Simulation summary

FrCdI3 (C2/m), (001) surface, 12.2 Å film by r²SCAN+rVV10 → ionisation energy 6.00 eV
Ta2NbV3N6 (P-6), neutral Nb-on-Ta antisite (site 1 of 2), 36-atom cell by r²SCAN → mean radial displacement of the defect's first coordination shell (positive outward) 0.011 Å, greatest distance moved by any host atom 0.012 Å
hexagonal SnAuEr (P6_3mc), (10-10)-oriented surface, 4.0 Å slab by GGA-PBEsol (remark: doubtful) → DOS within ~0.2 eV of EF 3.061 states/eV per atom
orthorhombic Cu2GeSSe2 (Cmc2_1), (100)-oriented surface, 5.8 Å slab by r²SCAN → ionisation energy 5.25 eV
HfZrCr4 (F-43m) by r²SCAN → DOS within ~0.4 eV of EF 0.720 states/eV per atom
monoclinic AuPd2Pt (C2/m), (11-20)-oriented surface, 4.2 Å slab by GGA-PBEsol → specific surface energy 1.97 J/m2
NbVO5 (P4/nmm), (100) surface, 13.5 Å film by PBEsol+U (remark: doubtful: it includes the strain energy of another functional's geometry) → specific surface energy 0.69 J/m2
monoclinic AlWMo4 (C2/m) by optB88-vdW (remark: doubtful: it includes the strain energy of another functional's geometry) → alloy formation enthalpy from the C2/m parent compounds Mo5Al and W5Al -22.17 meV per atom
tetragonal NbTi8 (I4/mmm), (110)-oriented surface, 6.1 Å slab by GGA-PBEsol → specific surface energy 1.83 J/m2
triclinic WTa (P-1), (010)-oriented surface, 10.5 Å slab by LDA → DOS within ~0.2 eV of EF 0.818 states/eV per atom
SnCr2Te4 (I41/amd), neutral Sn vacancy, 28-atom cell, from the pure elements by r²SCAN → defect formation energy -0.19 eV
trigonal VTa2O6 (P-31m), neutral interstitial H, 27 atoms per supercell, pure elements as reference by r²SCAN+rVV10 (remark: doubtful: it includes the strain energy of another functional's geometry) → defect formation energy 0.84 eV